Calculations on the etch step (*N)2(*NH)SiH + HF(g) + NH3(g) → (*N)2(*NH)SiF + H2(g) + NH3(g) (HF replacing H, with NH3 as the proton's relay) on β-Si3N4(0001) with 6.0 Si-H and 6.0 NH per 100 Å² (1.50 nm² cell) with HSE06-D3(BJ)//r²SCAN+rVV10 with a ωB97M-V cluster correction (remark: not checked against measurements) yield an energy of co-adsorption of both molecules prior to reaction (exothermic negative) of -1.04 eV, a reaction energy from separated reactants to separated products of -1.52 eV, an E(adsorbed products) − E(separated reactants) of -1.89 eV and an energy required to desorb both gaseous products of 0.37 eV. Calculations on the etch step (*O)SiF3 + HCl(g) + H2O(g) → *OH + H2O(g) + SiClF3(g) (HCl breaking the last Si-O back bond, with H2O as the proton's relay; once the site has reacted with 2 HF) on hydroxylated α-cristobalite SiO2(101) (4.9 OH/nm², single silanols) (1.63 nm² cell) with HSE06-D3(BJ)//r²SCAN+rVV10 (remark: not checked against measurements; a proton is already shared or passed in the adsorbed state) yield an energy of co-adsorption of both molecules prior to reaction (exothermic negative) of -1.11 eV.